Computed values

Mg$_{27}$Te$_{23}$S$_4$ (No. 216) by r2SCAN+rVV10 → shear modulus 14 GPa, modulus of elasticity in tension 37 GPa
Cu$_2$NiTiO$_4$ (No. 13) by r2SCAN+U → average volume per atom 11.2 Å^3/atom
Sr$_2$Ca$_3$V$_3$O$_{13}$ (No. 1) by r2SCAN+U → E$_f$ -2.99 eV per atom
Cu$_3$Ta$_4$O$_{12}$ (No. 161) by r²SCAN → calculated band gap E$_g$ 0.00 eV
CdSnSe2 (Pnma), neutral Cd vacancy by r²SCAN → ΔM$_{tot}$ per vacancy 0.00 μB
BaLu$_2$S$_4$ (No. 62) by r²SCAN → ρ 5.91 g/cc, signed distance to the hull of all other phases (positive above) -78 meV atom⁻¹, E$_{coh}$ 5.63 eV per atom [experiment: density = 5.99 g/cm³ (CaFe2O4 type, X-ray density)]
ZrSnN$_2$ (No. 160) by HSE → calculated E$_g$ (direct) 2.50 eV, calculated SOC-corrected band gap 1.71 eV, ρ 5.94 g/cc, signed distance to the hull of all other phases (positive above) 351 meV atom⁻¹
RbHf$_4$N$_5$ (No. 160) by r²SCAN → shear modulus 107 GPa, modulus of elasticity in tension 267 GPa
NiVO3 (Cmcm) by r²SCAN → shear modulus 35 GPa, modulus of elasticity in tension 98 GPa
Co3Ni4 (I4/mmm) by r²SCAN → average volume per atom 10.6 Å^3/atom
Mg$_4$Ir$_7$Si$_6$ (No. 229), (211) surface by r²SCAN → work function 4.30 eV
Pd$_6$B (No. 5), (11$\bar{1}$) surface, slab: large by r²SCAN → r²SCAN adsorption energy of H -0.71 eV, r²SCAN adsorption energy of O 1.03 eV, r2SCAN-calculated ΔΔE_ads(H − O) -1.73 eV
NiCu$_4$Zn$_4$ (No. 139) by r²SCAN → bulk modulus B 143 GPa
Ba$_2$B$_3$C$_{15}$ (No. 194) by r²SCAN → average volume per atom 13.2 Å^3/atom
Ti$_7$C$_5$As$_4$ (No. 166) by r²SCAN → bulk modulus B 181 GPa
MgFeV$_2$O$_8$ (No. 2) by r2SCAN+U → bulk modulus B 81 GPa
Pt2NiAl (P4/mmm) by r²SCAN → E$_f$ -0.71 eV per atom
Tl$_2$HfF$_6$ (No. 12) by r²SCAN → ρ 6.69 g/cc, signed distance to the hull of all other phases (positive above) 27 meV atom⁻¹, E$_{coh}$ 4.90 eV per atom
Gd8Si8O27 (P1) by r²SCAN → bulk modulus B 136 GPa
V2W3MoO17 (P-1) by r²SCAN → E$_f$ -2.25 eV per atom
auricupride (Cu$_3$Au) by r²SCAN → magnetic moment 0.00 Bohr magnetons per atom
Ca$_9$CdO$_{10}$ (No. 65), gap: HSE06, wavelength: 589, thickness: 500 by r2SCAN with independent particles and HSE06's gap → difference in optical absorption threshold between polarizations 0.00 eV, optical absorption coefficient α at 589 nm 0.00 per μm, photovoltaic efficiency limit for an absorber thickness of 500 nm 0.0 %, electronic contribution to the relative permittivity at the independent-particle level 3.49, constringence 35.1
CuZn$_2$AlTe$_4$ (No. 121) by r2SCAN+rVV10 → E$_f$ -0.47 eV per atom
(AsH$_3$)(As$_4$S$_4$) (No. 1) by HSE → calculated E$_g$ (direct) 2.94 eV